HSE06 run on O vacancy–N complex near the amorphous Al2O3/bixbyite In2O3(001) interface, at a depth of 5.2 Å in amorphous Al2O3 from interface 1 (remark: one site in one model; this method missed its lab check) finished: isotropic N-14 hyperfine coupling constant of the atom with the largest spin density, charge state +2 = 36.3 MHz
B2GP-PLYP-D3(BJ)//ωB97X-D3(BJ) run on gaseous RuFCl3, name: trichlorofluororuthenium (remark: not checked against measurements; a ground state's spin is unsure) finished: ionisation energy (vertical) = 9.64 eV, IE_ad = 9.62 eV, EA_vert = 2.71 eV, AEA = 4.21 eV
DD-PBE0 on HSE06 geometries run on wurtzite AlN (space group P63mc), interstitial Al, charge +2, spin 1/2, about C3v symmetry, nucleus: N with 4 Al at 1.87 to 1.89 Å, 5.7 Å from the atom with the most spin, mean of 3 alike (remark: this charge is never the stable one) finished: ¹⁴N NQCC = -0.17 MHz, local spin population from Voronoi analysis = 0.006 electrons
r2SCAN+rVV10 run on Si(100)-(2×1), with one OH and one H on each dimer, and every OH on the same side of the row, F atom (in C4F5; bonded to C; F-C 1.36 Å) of reacted hexafluorobutadiene (split into C4F5 (on Si) and F (on Si)), coverage 0.85 per nm² (remark: other products may be lower) finished: height along the surface normal, measured from the adsorbate-free slab's topmost heavy atom = 0.8 Å
PBEsol on HSE06 geometries run on theta-Al2O3, O vacancy, charge +1, spin 1/2, on the O site with 3 Al at a mean 1.83 Å, about Cs symmetry, nucleus: Al with 5 O at 1.84 to 1.97 Å, 3.43 Å from the atom with the most spin, mean of 2 alike (remark: this charge is never the stable one; the isotropic part lacks core polarization) finished: isotropic ²⁷Al HFCC = 54.3 MHz, ²⁷Al anisotropic hyperfine constant b (A∥ = a + 2b) = 6.08 MHz
RPBE run on interstitial nitrogen at the (112)/[1-10] symmetric tilt boundary in WSi2 (C11b structure), Γ = 1/0.82 atoms/nm² (remark: not checked against measurements) finished: Rice-Wang embrittlement energy per solute atom, signed negative for embrittlers and positive for cohesion enhancers, solute not redistributed after cleavage = -2.07 eV
PBEsol on r2SCAN geometries run on monoclinic ZrO2(010) between TiN(001) electrodes with 5.5 more O per nm², model's 6 Zr atoms bonded to six O in the monoclinic ZrO2(010) in a stack (remark: atoms' shifts narrowly missed their lab check; one small model of the interface; the shift's zero is unsure by a few tenths of an eV) finished: mean ΔEB(Zr 3d) (initial state, relative to mean EB at 3–5.5 Å from the metal in monoclinic ZrO2(010)) = -0.23 eV, min. initial-state Zr 3d BE shift vs. the mean line in m-ZrO2(010) at 3–5.5 Å from the metal = -0.44 eV, maximum initial-state Zr 3d core-level shift relative to the mean line in monoclinic ZrO2(010) at 3 to 5.5 Å from the metal = 0.06 eV
HSE06+D3(BJ)//r2SCAN+rVV10 run on supported In_6 cluster on a single layer of MoS2, lowest-energy geometry found, no chemical reaction with the support (remark: the same calculation in r2SCAN+rVV10 missed its lab check; a larger cell may hold a lower, longer shape) finished: cohesive energy per atom of the adsorbed cluster, including its bonding to the surface, vs. free atoms (positive = bound) = 1.97 eV, ΔE of fission into supported clusters of size 4 and 2 = 1.10 eV
PBE0-D3(BJ)/SMD//B3LYP-D4 run on Si-H scission by HF (aq., SiH(GeH3)2-H cluster for SiGe), extra explicit waters: 3, etchant: 1 M, mechanism: associative (remark: this method missed its lab check) finished: ΔG‡(25 °C, largest rise from reactants or any earlier minimum) = 79.8 kJ/mol, log10 of the per-bond transition state theory rate in s⁻¹ at 25 °C in 1 M etchant = -1.2
ωB97M-V//ωB97X-D3(BJ) run on the gas-phase dissociative electron attachment e⁻ + Si(NMe2)3(OMe) → Si(NMe2)2(OMe)⁻ + NMe2 (remark: not checked against measurements) finished: thermochemical onset at 0 K = 3.18 eV
ωB97M-V without VV10//ωB97X-D3(BJ) run on gaseous ZrCl3(OtBu), name: (tert-butoxo)trichlorozirconium finished: molecular dipole moment = 4.03 D
r2SCAN+rVV10 with HSE06 band edges + a hydrogenic model with r2SCAN's band mass run on InSb-I, Si replacing In (remark: an unsure finite-size correction; spin-orbit coupling matters here, and is left out; this method missed its lab check) finished: (1+/0) donor level above the valence band = 0.36 eV, (1+/0) donor level below the conduction band = 0.00 eV
HSE06-D3(BJ)//r2SCAN+rVV10 run on 4H-SiC(0001), with one H on each top Si atom, etch step (*C)SiH3 + H(g) → *CH + SiH3(g) (H• breaking the last Si-C back bond, from the C side; once the site has reacted with 2 H2), 0.98 nm² cell (remark: may include the relief of strain in an etched pit; on the hexagonally stacked one of this polytype's two terraces) finished: calculated post-step slab gap (thin slab, incl. surface states, free of gaseous products) = 3.41 eV, vacuum-referenced energy of the slab's highest occupied state after reaction and desorption of any volatile product = -6.42 eV, E_LUMO of the reacted slab (E_vac = 0, any gas product removed) = -3.01 eV
RPBE on rescaled rev-vdW-DF2 geometries run on C substituting for one Si atom at a depth of 3.0 Å in Co/Si-terminated CoSi(100), carbon relaxes away from the ideal site (remark: the same calculation in rev-vdW-DF2 missed its lab check on pure metals) finished: segregation energy E_seg with respect to the same type of site at a depth of 4.4 Å (negative if this site is favoured) = -0.12 eV
LAK ΔSCF on r2SCAN geometries run on monoclinic HfO2(010) slab contacted on both sides by TiN(001), with a surplus of 3.7 O atoms nm⁻², Hf atom (bonded to 5 O at 1.94 to 2.14 Å; 2.0 Å from the defect's centre; 3.2 Å into the monoclinic HfO2(010) from the electrode's outer plane) at an O vacancy (2.0 Å into the monoclinic HfO2(010) from the electrode's outer plane) in a stack (remark: atoms' shifts narrowly missed their lab check; one small model of the interface; includes a wider rearrangement of the stack; atoms move off their sites; the defect has rebonded away from its first site; without the defect, a final state screened by an electron from the metal, up to 1 eV under the poorly screened one; a final state screened by an electron from the metal, up to 1 eV under the poorly screened one; the frozen core made Hf's shifts 21% too large in test molecules) finished: XPS binding-energy shift of Hf 4f from the same atom's defect-free value = -0.23 eV
LAK on r2SCAN geometries run on amorphous phase of In-Ga-Zn-O with 3:1:2 cation stoichiometry, Ga atom (neighbours O at 1.85, 1.94, 1.97, 1.99 and 2.04 Å; nearest metal Ga at 2.84 Å; 4.25 Å from the defect) at an O vacancy holding one H (charge 0; as H on metal; the missing O was bonded to 3 In and 1 Ga; nearest metals Zn at 1.7 Å, Ga at 1.8 Å, In at 2.5 Å, Zn at 2.9 Å and Zn at 3.5 Å) (remark: a learned potential made the glass; this form is never the stable one in HSE06) finished: s-orbital spin population in the atom's PAW sphere = 0.002 electrons, spin-up minus spin-down p occupancy of the atom's PAW sphere = 0.002 electrons, d component of the site-projected spin magnetisation (PAW sphere) = 0.000 electrons